## wurtzite-type ZnO with magnesium substituted on 4.17% of the cation sites, stress-free, Zn₄₆Mg₂O₄₈ SQS supercell, one configuration
DFT (PBEsol) results
remark: the same calculation in HSE06 missed its lab check
theoretical band gap E_g (counting any defect levels): 0.81 eV

## TiO₂ with a rutile-type crystal structure, epitaxial (101) film with 25% of the strain needed to match IrO₂, P21/c symmetry
HSE06 on r2SCAN+rVV10 geometries results
remark: not checked against measurements
theoretical band gap E_g: 3.41 eV

## monoclinic (P21/c) Hf0.5Zr0.5O2 with Te on 6.25% of the cation sites, stress-free, one quasi-random Hf15Zr15Te2O64 cell
r2SCAN+rVV10 results
remark: not checked against measurements
theoretical band gap E_g (counting any defect levels): 3.52 eV

## cubic rocksalt (B1) Al₀.₈₃Sc₀.₁₇N with 12.5% yttrium substitution on the cation sublattice, stress-free, Al₃₄Sc₈Y₆N₄₈ SQS supercell, one configuration
DFT-LDA results
remark: the same calculation in HSE06 missed its lab check
theoretical band gap E_g (counting any defect levels): 1.17 eV